Simulation summary

Compound  Space group  Case  measured  Method  Remark  Result
Cd<sub>3</sub>ZnSSe<sub>3</sub>  Pm  neutral missing selenium atom (v<sub>Se</sub>) (site 1 of 3), 32-atom supercell, elemental reference states  -  PBEsol  -  formation energy 2.15 eV
YPd<sub>2</sub>Sn(110) surface  Fm-3m  4.7 Å thick  bulk YPd2Sn (D0_3 (BiF3 type), Fm-3m): band gap 0 eV (a metal, no gap)  HSE06  -  calculated band gap 0.00 eV
CsTlCu<sub>2</sub>Ti<sub>2</sub>Se<sub>6</sub>  Pm  -  -  Hartree-Fock  -  median energy of the optical transitions 11.03 eV
V<sub>3</sub>Ru<sub>2</sub>Fe<sub>2</sub>  R-3m  -  -  r2SCAN-L  doubtful: it includes the strain energy of another functional's geometry  formation energy -0.17 eV/atom
Rb<sub>2</sub>MgZn<sub>2</sub>Se<sub>4</sub>  C2/m  calcium incorporated on the magnesium sublattice (Ca<sub>Mg</sub>), site fraction 1/4  -  SevenNet-l3i5 (machine-learned potential)  -  substitution energy -1.52 eV
LaNi2In  Pmma  Mg substituting for In, 1 in 8  -  AM05  -  density of states within about 0.4 eV of the Fermi level 0.693 states/eV per atom
MnPd<sub>5</sub>  C2/m  -  -  BLYP  not the ground state; doubtful: it includes the strain energy of another functional's geometry  formation energy -0.12 eV/atom
Ti<sub>3</sub>InS<sub>6</sub>  P-3m1  neutral interstitial sulfur (S<sub>i</sub>), 30-atom supercell, elemental reference states  -  rVV10  doubtful: the cells may differ in a second way, such as a distortion that only some of them made, so their differences needn't come from the stated change  formation energy -0.24 eV
YBiO<sub>2</sub>F<sub>2</sub>  P-4m2  -  -  LDA  -  calculated widest gap near the Fermi level 2.039 eV; calculated gap between filled and empty levels 2.039 eV
YWC<sub>2</sub>  Pnma  sulfur incorporated on the carbon sublattice (S<sub>C</sub>) (next to 2 W), site fraction 1/16  -  HSE06  -  density of states within about 0.4 eV of the Fermi level 0.247 states/eV per atom
Sc<sub>2</sub>CuS  -  (110) film, with a thickness of about 10 Å, orientation given in the ordered crystal's own axes  -  HSE06  -  work function 2.98 eV
Ruddlesden-Popper Sr<sub>3</sub>Fe<sub>2</sub>O<sub>6</sub>(101) surface  I4/mmm  3.7 Å thick  -  HSEsol  not the ground state  calculated band gap 3.43 eV
C15 TaV<sub>2</sub>  Fd-3m  scandium incorporated on the tantalum sublattice (Sc<sub>Ta</sub>), Sc doping level: 25%  -  r2SCAN  -  density of states within about 0.4 eV of the Fermi level 1.526 states/eV per atom
Ti<sub>6</sub>PtIn  Pm-3  neutral interstitial oxygen atom (O<sub>i</sub>), 32-atom supercell, elemental reference states  -  r2SCAN+D3(BJ)-ATM  doubtful: it includes the strain energy of another functional's geometry  formation energy -4.46 eV
TiCoNi4Al4  Cm  (010) surface, 6.1 Å film  -  r2SCAN  -  mean distance to the nearest neighbour 2.426 Å; distance between the film's outermost nuclei 4.317 Å; shortest distance between two atoms 2.359 Å
Mg3Y2Au4  -  (10-10) film, about 8 Å thick (on the ordered crystal's own axes), with Cu for the outermost Au  -  HSE12  -  density of states within about 0.2 eV of the Fermi level 0.350 states/eV per atom
Sn7GeS2Se4Te2  I4mm  -  -  PET-OMat-S (machine-learned potential)  -  formation energy -0.34 eV/atom
Ni<sub>3</sub>AuSb<sub>8</sub>  R-3  neutral nickel-on-antimony antisite defect (Ni<sub>Sb</sub>) (next to 3 Ni and 1 Sb), 48-atom supercell, elemental reference states  -  r2SCAN+rVV10  -  formation energy 2.52 eV
Zn2In3AlO8  R-3m  -  -  r2SCAN  -  lattice constant a 6.201 Å; lattice constant c 15.00 Å
Mn<sub>5</sub>Fe<sub>2</sub>  C2/c  -  -  PBEsol  -  density of states within about 0.4 eV of the Fermi level 1.222 states/eV per atom
Tl<sub>2</sub>CuAsO<sub>4</sub>  P2<sub>1</sub>  phosphorus incorporated on the arsenic sublattice (P<sub>As</sub>), site fraction 1/4  -  HSE06  -  lattice constant a 6.660 Å; lattice constant b 5.394 Å; lattice constant c 8.891 Å; mean distance from the doped site to its 4 nearest neighbours 1.545 Å; change in volume per atom -1.392 %
Ta5Mo4Fe  P4/mmm  neutral Mo vacancy (8-fold site), 40-atom cell, from the pure elements  -  PBEsol  -  formation energy 3.50 eV
CrIr5  Amm2  neutral Cr-on-Ir antisite (site 1 of 5), 36-atom cell, Cr-rich  -  mBEEF  doubtful: it includes the strain energy of another functional's geometry  formation energy -0.28 eV
GeTe<sub>2</sub>  I-42d  -  -  PBEsol  -  lattice constant a 5.802 Å; lattice constant c 11.20 Å; density 5.776 g/cm³; mean distance to the nearest neighbour 2.611 Å; shortest distance between two atoms 2.611 Å
MgIrZn<sub>2</sub>(100) surface  I-4m2  5.6 Å thick  -  TM  doubtful  density of states within about 0.2 eV of the Fermi level 0.414 states/eV per atom
TiTa<sub>4</sub>Mo<sub>5</sub>(110) surface  P4/mmm  6.8 Å thick  -  r2SCAN  -  surface energy 2.82 J/m2
Ag<sub>2</sub>In<sub>3</sub>Sn<sub>2</sub>(110) surface  C2/m  8.4 Å thick  -  LDA  doubtful  density of states within about 0.2 eV of the Fermi level 0.384 states/eV per atom
CaYTeSe  R3m  -  -  HSE06  doubtful: it includes the strain energy of another functional's geometry  formation energy -1.85 eV/atom
BaTiO3  Amm2  Mo substituting for Ti, 1 in 8  -  r2SCAN+D3(BJ)  -  net spin moment of the cell 2 μB; largest spin moment on one atom 1.001 μB
Mg<sub>3</sub>MnN<sub>3</sub>  P3  neutral missing manganese atom (v<sub>Mn</sub>), 42-site supercell  -  LDA+U  -  net spin moment of the cell 2.931 μB; largest spin moment on one atom 2.568 μB
Hf<sub>3</sub>ZrO  R-3m  tin incorporated on the zirconium sublattice (Sn<sub>Zr</sub>), site fraction 1/7  -  PBEsol  -  density of states within about 0.4 eV of the Fermi level 0.779 states/eV per atom
Hf2N2Se  Immm  (100) surface, 7.1 Å film  -  HLE16  -  calculated band gap 1.49 eV